Simulation summary

KCu4MgV3O13 (P21/m)
functional: r²SCAN shifted to the HSE06 gap
energy at which direct absorption first reaches 1 per micrometre: 3.37 eV
calculated E_onset − Eg: 0.09 eV
energy at which direct absorption first reaches 10 per micrometre: 3.75 eV
optical absorption coefficient for vertical transitions at a wavelength of 589 nm: 0.00 per μm
η_max of an ideal 0.5 μm thick solar cell (direct transitions only): 1.9 %

Mo3Cr5 (Cmmm, #65)
functional: DFT-r2SCAN
bare conduction-electron plasma energy Ep: 4.68 eV
lowest of the three principal unscreened plasma energies: 4.56 eV
energy of the lowest-lying plasmon: 10.73 eV
αs (opaque sample): 41 %
luminous transmittance T_lum for a 10 nm thin film: 11 %
width of the photon-energy range with hyperbolic dispersion: 0.00 eV